Computed values

Calculations on a free-standing (011) film of 8 cation layers cut from polar orthorhombic (Pca21) HfO2 (polar axis c, with 4 H2O taken up on each face and 1 × (H⁺ taken off on the positive face and H⁺ added on the negative face) per 37 Å² cell) with one-shot HSE06 on r²SCAN+rVV10 orbitals and geometries (remark: not checked against measurements; rough, as the bare film leaves this phase) yield an energy change from the bare film (per cell, taking up H2O, negative if favorable) of -7.388 eV. Calculations on Nb2 Te3 [C2/m] (r²SCAN geometry, b < c < a setting) with LAK + Boltzmann transport with a constant mean free path (remark: not checked against measurements; without dispersion, so weakly bound layers or chains may lie too far apart) yield a transverse orbital magnetoresistance Δρ/ρ (averaged over three axes, with field times mean free path at 100 T nm) of 3.9 %, a transverse orbital magnetoresistance Δρ/ρ (averaged over three axes, with field times mean free path at 1000 T nm) of 92 %, a longitudinal orbital magnetoresistance Δρ/ρ (averaged over three axes, with field times mean free path at 100 T nm) of 2.4 % and a longitudinal orbital magnetoresistance Δρ/ρ (averaged over three axes, with field times mean free path at 1000 T nm) of 41 %. Calculations on the gas-phase dissociative ionization e⁻ + MgCpBr → MgCp⁺ + Br + 2 e⁻ with ωB97M-V//ωB97X-D3(BJ) (remark: not checked against measurements) yield a thermochemical threshold energy at 0 K of 10.74 eV. Calculations on RuH2(PF3)2 adsorption on Ru/Si-terminated CsCl-type RuSi(110) with r²SCAN+rVV10//rev-vdW-DF2 (remark: the same calculation in rev-vdW-DF2 missed its lab check) yield a formation energy (against Ru(s), HF(g), PH3(g) and H2(g)) of -6.18 eV. With r²SCAN+rVV10, we obtain for a Se vacancy near the interface of amorphous HfO2 on monolayer WSe2 (1.6 Å deep in single-layer WSe2 (interface 1), W-coordinated site, CN = 3) (remark: one site in one model; the same calculation in HSE06 missed its lab check) a transition level above valence band of monolayer WSe2 (0/-1) of 0.98 eV. Calculations on an ordered monolayer of the carboxylic acid C13H26O2 (R-COOH → RCOO* + ½ H2, R = dodecyl) on bare Mo(110) (4.09 molecules per nm², 2 per cell) with r²SCAN+rVV10 on rev-vdW-DF2 geometries (remark: this kind of calculation missed its lab check; such changes were mostly too negative; a carboxylate has bent over, and binds through its carbon too) yield a change in work function on coating of -0.86 eV. With RPBE//rev-vdW-DF2, we obtain for the reaction Al(C2H5)3* → Al(C2H5)2* + C2H5* on Al/Ni-terminated NiAl(110) precovered with 3.2 C2H5 per nm² (0.94 nm² surface supercell) (remark: the saddle has no imaginary mode on a rigid slab) an energy of the transition state relative to the gas-phase reactant of 1.42 eV and an energy of the transition state less that on the clean surface, both relative to the gas of 0.99 eV. Calculations on Cu2 Si2 Y1 [I4/mmm] (structure optimized with r2SCAN) with DFT-HSE06 yield a ballistic conductance per area (across the (001) plane) of 0.460 ×10¹⁵ S/m², a ballistic conductance per area (across the (100) plane) of 0.451 ×10¹⁵ S/m², a ballistic conductance per area (across the (110) plane) of 0.425 ×10¹⁵ S/m², a ballistic conductance per area (across the (101) plane) of 0.456 ×10¹⁵ S/m² and a ballistic conductance per area (across the (111) plane) of 0.432 ×10¹⁵ S/m². With transition-state theory with Eckart tunneling on PW6B95-D3(BJ)//ωB97X-D3(BJ), we obtain for the gas-phase protolysis IrCp(CO)2 + HCl → IrCl(CO)2 + CpH (remark: the same calculation in ωB97M-V missed its lab check on rates; a lower saddle may exist) a log10 of the rate constant in cm³ molecule⁻¹ s⁻¹ (100 °C, high-pressure limit) of -31.6, a log10 of the rate constant in cm³ molecule⁻¹ s⁻¹ (200 °C, high-pressure limit) of -27.8, a log10 of the rate constant in cm³ molecule⁻¹ s⁻¹ (300 °C, high-pressure limit) of -25.3 and a log10 of the rate constant in cm³ molecule⁻¹ s⁻¹ (400 °C, high-pressure limit) of -23.5. Calculations on Ta(NH3)Br3_ads → Ta(HBr)(NH2)Br2_ads on TaN(10-11) (ε phase, N surface termination) with rev-vdW-DF2 (remark: this method missed its lab check; only an estimate, as no saddle converged) yield an activation barrier from the adsorbed reactant of 1.90 eV. With LAK on r²SCAN geometries, we obtain for a Ga atom (bonded to 5 O; 3.87 Å from the defect) at an O vacancy (charge +2; the missing O was bonded to 1 In and 2 Ga; nearest metals In at 1.8 Å, Ga at 1.9 Å, Ga at 2.2 Å, Ga at 3.5 Å and Zn at 3.7 Å) in amorphous In-Ga-Zn oxide (In:Ga:Zn = 1:2:1) (remark: such values missed their lab check; a learned potential made the glass; includes a lasting rearrangement of the glass) a quadrupole coupling C_Q of ⁷¹Ga of 18.8 MHz. With r²SCAN-D4/SMD//B3LYP-D4, we obtain for the aqueous cleavage of the Ga-O bond of Ga(OH)2(H2O)-OGa(OH)2(H2O) (a cluster model of Ga2O3) by oxalic acid (3 further explicit waters, etchant at 1 mol/L, a path on which the metal first binds the new group) (remark: this method missed its lab check; includes the metal's uptake of water; the metal may hold too few waters; forms with a further bridge, which can be much lower, were left out) a Gibbs energy of the reactant complex relative to the separated reactants (25 °C) of -18.8 kJ/mol, a Gibbs energy of the first transition state relative to the separated reactants (Ga-O forms, 25 °C) of -5.3 kJ/mol, a Gibbs energy of the first intermediate relative to the separated reactants (with the bond whole and a new group other than water on the metal, 25 °C) of -38.3 kJ/mol, a Gibbs energy of the second intermediate relative to the separated reactants (with the bond whole and a new group other than water on the metal, 25 °C) of -85.7 kJ/mol, a Gibbs energy of the third transition state relative to the separated reactants (Ga-O breaks and H transfer, 25 °C) of -31.2 kJ/mol and a Gibbs energy of the product complex relative to the separated reactants (25 °C) of -65.5 kJ/mol. With r²SCAN+rVV10, we obtain for tetragonal (P42/nmc) HfO2 doped with Si on 3.12% of the cation sites, plus uncompensated vacancies on 3.12% of the O sites (cell and ions relaxed to zero stress, single Hf31SiO62 SQS cell) (remark: not checked against measurements) a shortest edge of the pseudocubic cell of 5.034 Å, a middle edge of the pseudocubic cell of 5.036 Å and a longest edge of the pseudocubic cell of 5.151 Å. With r²SCAN+rVV10, we obtain for a free-standing (-111) film of 5 cation layers cut from monoclinic (P21/c) ZrO2 (with 3 H2O taken up on each face per 44 Å² cell) (remark: not checked against measurements) a mean bond length in cation layer 1 (counted from the surface, mean of both faces) of 2.152 Å, a mean bond length in cation layer 2 (counted from the surface, mean of both faces) of 2.142 Å and a mean bond length in cation layer 3 (counted from the surface, mean of both faces) of 2.142 Å. Calculations on an isolated neutral Ni–Hf atom pair (lowest state found, repulsive part of V(R), classical collision of moving Hf with stationary Ni, lab-frame projectile energy) with scalar-relativistic r²SCAN (remark: not checked against measurements) yield a nuclear stopping cross section (at 404 eV) of 589 eV Å², a nuclear stopping cross section (at 1212 eV) of 1170 eV Å², a nuclear stopping cross section (at 4041 eV) of 2320 eV Å² and a nuclear stopping cross section (at 12123 eV) of 3910 eV Å². With CCSD(T)//ωB97X-D3(BJ), we obtain for the gas-phase dissociative ionization e⁻ + SeOCl2 → SeOCl + Cl⁺ + 2 e⁻ (remark: not checked against measurements) a thermochemical threshold energy at 0 K of 15.10 eV.